DFT results

Compound & Space group & Case & Theory & Remark & Result \\
\hline
Ti6Ga2N & P4/mmm & Hg substituting for Ga, 1 in 8 & DFT-HSE06 & - & D(E) averaged from about 0.4 eV below to about 0.4 eV above E$_F$ 0.648 states/eV per atom \\
barium palladium tin antimonide BaPd$_2$SnSb & P4/nmm, No. 129 & - & DFT-PBEsol & - & D(E) averaged from about 0.4 eV below to about 0.4 eV above E$_F$ 0.526 states/eV per atom \\
magnesium scandium zirconium oxide MgSc$_2$ZrO & P4/mmm, No. 123 & neutral vacancy on the Zr sublattice, 40-atom supercell & r2SCAN+SOC & - & D(E) averaged from about 0.4 eV below to about 0.4 eV above E$_F$ 0.661 states/eV per atom \\
hafnium tantalum niobium carbide Hf$_2$Ta$_3$NbC$_6$ & P$\bar{1}$, No. 2 & - & DFT (LDA) & - & D(E) averaged from about 0.4 eV below to about 0.4 eV above E$_F$ 0.292 states/eV per atom \\
lanthanum platinum gallium silicide La$_2$Pt$_4$Ga$_3$Si & C222, No. 21 & - & r2SCAN+SOC & - & D(E) averaged from about 0.4 eV below to about 0.4 eV above E$_F$ 0.489 states/eV per atom \\
Ti-Ta-Nb compound TiTa$_6$Nb$_2$ & P$\bar{3}$m1, No. 164 & Mn at the Nb position, 1-in-8 replacement & DFT-HSE06 & - & D(E) averaged from about 0.4 eV below to about 0.4 eV above E$_F$ 1.017 states/eV per atom \\
Zr-Ag compound Zr$_4$Ag & I4/mmm, No. 139 & neutral interstitial C atom, 25-atom supercell & OFR2 & - & D(E) averaged from about 0.4 eV below to about 0.4 eV above E$_F$ 0.975 states/eV per atom \\
Cu-In compound Cu$_3$In & I4/mmm, No. 139 & Au at the Cu position (site 2 of 2), 1-in-24 replacement & r2SCAN+D4+SOC & - & D(E) averaged from about 0.4 eV below to about 0.4 eV above E$_F$ 0.268 states/eV per atom \\
Fe2STe & P4mm & - & r2SCAN+D3(BJ) & - & D(E) averaged from about 0.4 eV below to about 0.4 eV above E$_F$ 0.697 states/eV per atom \\
Ti$_6$C$_3$O$_2$ & C2/m, No. 12 & - & DFT-HSE06 & - & D(E) averaged from about 0.4 eV below to about 0.4 eV above E$_F$ 0.275 states/eV per atom \\
theta-CuAl$_2$ & - & - & MS1 & - & D(E) averaged from about 0.4 eV below to about 0.4 eV above E$_F$ 0.332 states/eV per atom \\
Ru-Cu-Al compound RuCuAl$_3$ & I4mm, No. 107 & - & TM & - & D(E) averaged from about 0.4 eV below to about 0.4 eV above E$_F$ 0.298 states/eV per atom \\
copper germanium sulfide (Cu$_2$GeS$_3$) & Imm2, No. 44 & - & DFT-PBEsol & - & D(E) averaged from about 0.4 eV below to about 0.4 eV above E$_F$ 0.139 states/eV per atom \\
Mg-Au-Al compound MgAu$_7$Al$_2$ & Fmmm, No. 69 & Li at the Au position (11-fold site), 1-in-21 replacement & DFT-HSE06 & - & D(E) averaged from about 0.4 eV below to about 0.4 eV above E$_F$ 0.251 states/eV per atom \\
potassium scandium tantalum oxide K$_3$ScTa$_2$O$_9$ & P$\bar{3}$m1, No. 164 & - & mBEEF & - & D(E) averaged from about 0.4 eV below to about 0.4 eV above E$_F$ 0.576 states/eV per atom \\
titanium ruthenium silicide TiRuSi & Pnma, No. 62 & Al at the Si position, 1-in-8 replacement & DFT-PBEsol & - & D(E) averaged from about 0.4 eV below to about 0.4 eV above E$_F$ 0.592 states/eV per atom \\
yttrium nickel phosphide YNiP & P6$_3$/mmc, No. 194 & Co at the Ni position, 1-in-12 replacement & DFT-PBEsol & - & D(E) averaged from about 0.4 eV below to about 0.4 eV above E$_F$ 0.510 states/eV per atom \\
Hf6Ir5Rh & P-1 & - & DFT-PBEsol & - & D(E) averaged from about 0.4 eV below to about 0.4 eV above E$_F$ 0.478 states/eV per atom \\
Pd & Fm-3m & Re substituting for Pd, 1 in 27 & DFT-PBEsol & - & D(E) averaged from about 0.4 eV below to about 0.4 eV above E$_F$ 1.492 states/eV per atom \\
zirconium zinc gallium carbide Zr$_4$ZnGaC$_2$ & P$\bar{6}$m2, No. 187 & Nb at the Zr position (site 1 of 2), 1-in-16 replacement & MS-B86bl & - & D(E) averaged from about 0.4 eV below to about 0.4 eV above E$_F$ 0.535 states/eV per atom \\
barium calcium gallium silicide BaCaGa$_2$Si$_2$ & P6$_3$/mmc, No. 194 & - & DFT-PBEsol & - & D(E) averaged from about 0.4 eV below to about 0.4 eV above E$_F$ 0.367 states/eV per atom \\
titanium hafnium niobium carbide TiHf$_2$NbC$_4$ & R3m, No. 160 & neutral vacancy on the C sublattice (next to 6 Hf), 32-atom supercell & DFT-PBEsol & - & D(E) averaged from about 0.4 eV below to about 0.4 eV above E$_F$ 0.246 states/eV per atom \\
Ag-Cu-Al compound Ag$_2$CuAl & P4mm, No. 99 & - & optPBE-vdW & - & D(E) averaged from about 0.4 eV below to about 0.4 eV above E$_F$ 0.254 states/eV per atom \\
tantalum tungsten titanium carbide Ta$_3$WTi$_2$C$_6$ & P$\bar{1}$, No. 2 & neutral W on the Ti site, 24-atom supercell & DFT-HSE06 & - & D(E) averaged from about 0.4 eV below to about 0.4 eV above E$_F$ 0.246 states/eV per atom \\
Ru-Ir-Ni-Al compound RuIrNi$_2$Al$_4$ & R$\bar{3}$m, No. 166 & - & OFR2 & - & D(E) averaged from about 0.4 eV below to about 0.4 eV above E$_F$ 0.477 states/eV per atom \\
Pd-Cu-Sn compound Pd$_9$CuSn$_2$ & P4/mmm, No. 123 & Ga at the Sn position, 1-in-4 replacement & optPBE-vdW & - & D(E) averaged from about 0.4 eV below to about 0.4 eV above E$_F$ 0.853 states/eV per atom \\
Sc3Ni7B2 & C2/m & neutral Sc vacancy (16-fold site), 36-atom cell & DFT-HSE06 & - & D(E) averaged from about 0.4 eV below to about 0.4 eV above E$_F$ 0.378 states/eV per atom \\
lutetium platinum arsenide LuPtAs & P6$_3$/mmc, No. 194 & - & DFT-PBEsol & - & D(E) averaged from about 0.4 eV below to about 0.4 eV above E$_F$ 0.281 states/eV per atom \\
Pd$_6$Ba$_2$BSb & C2/m, No. 12 & neutral B on the Pd site, 30-atom supercell & r2SCAN+SOC & - & D(E) averaged from about 0.4 eV below to about 0.4 eV above E$_F$ 0.439 states/eV per atom \\
rhombohedral nickel carbide & - & S at the C position, 1-in-8 replacement & DFT (LDA) & - & D(E) averaged from about 0.4 eV below to about 0.4 eV above E$_F$ 0.625 states/eV per atom \\
Co-Ni compound Co$_7$Ni$_5$ & Pmm2, No. 25 & neutral vacancy on the Co sublattice (site 2 of 5), 36-atom supercell & BEEF-vdW & - & D(E) averaged from about 0.4 eV below to about 0.4 eV above E$_F$ 1.179 states/eV per atom; spin polarisation of the electronic states near the Fermi level -71.57 %; total magnetic moment per cell 43.06 μ_B; highest spin moment of any atom 1.738 μ_B \\
Ir-Co-Al compound IrCo$_5$Al$_6$ & C2/m, No. 12 & Ni at the Co position (site 1 of 3), 1-in-15 replacement & DFT-r2SCAN & doubtful: the cells may be in different spin or electronic states, so their differences needn't come from the stated change & D(E) averaged from about 0.4 eV below to about 0.4 eV above E$_F$ 0.267 states/eV per atom \\